First-principles data

* monoclinic HfO2 (P2_1/c), fluorine incorporated on the oxygen sublattice complexed with carbon incorporated on the oxygen sublattice, charge 0, spin 1/2, on the O site with 4 Hf at a mean 2.20 Å and the O site with 3 Hf at a mean 2.08 Å, about C1 symmetry, nucleus: Hf with 5 O at 2.02 to 2.27 Å, 1 C at 2.19 Å and 1 F at 2.34 Å, 2.19 Å from the atom with the most spin: hybrid DFT (HSE06) (remark: this charge is never the stable one; the isotropic part lacks core polarization) isotropic ¹⁷⁷Hf hyperfine coupling a 28.6 MHz, axial ¹⁷⁷Hf hyperfine coupling b (A∥ = a + 2b) 4.98 MHz